Computed values

Calculations on NbVO5 (Cm) (-0.8% biaxial strain in the (001) plane) with HSEsol yield a computed E_gap of 3.09 eV.
With DFT-LDA, we obtain for monoclinic NiSbTe4 (#10) (ε_biax = -1.6% in the (010) plane) a computed E_gap of 0.00 eV.
With DFT (PBE), we obtain for an isolated sheet of HfSSe (uniaxial strain ε_xx = -0.8%, x ∥ shortest lattice vector) a computed E_gap of 0.59 eV.
Calculations on ScGaN2 (R-3m) (+1% biaxial strain in the (10-10) plane) with HSE03 yield a computed E_gap of 2.45 eV.
With r2SCAN meta-GGA, we obtain for tetragonal LaMnRuSi2 (#119) (+3% uniaxial strain parallel to [100]) a computed E_gap of 0.00 eV.
With HSE06@PBE, we obtain for orthorhombic SrPbZr2O6 (#25) (-2.4% uniaxial strain parallel to [010]) (remark: doubtful: the step to a band edge, which was taken from another method's bands, may not hold here) a computed E_gap of 4.86 eV.
With DFT-LDA, we obtain for Cs6OCl4 (R-3c) (+2% biaxial strain in the (0001) plane, other dimensions held) a computed E_gap of 1.76 eV.
With AM05, we obtain for hexagonal Cs3CuO (#194) (+1% uniaxial strain parallel to [1-100]) a computed E_gap of 1.62 eV.
With PBE0@PBE, we obtain for an isolated sheet of ZrS2 (ε_biax = -1% in plane) a computed E_gap of 2.61 eV.
With LAK, we obtain for K2NbSbO6 (Fm-3m) a computed E_gap of 2.68 eV.
Calculations on AlB5P6 (Amm2) (at 0.5 GPa) with r²SCAN+rVV10 yield a computed E_gap of 0.00 eV.
Calculations on trigonal PdPtTe2 (#164) with DFT (PBE) yield a computed E_gap of 0.00 eV.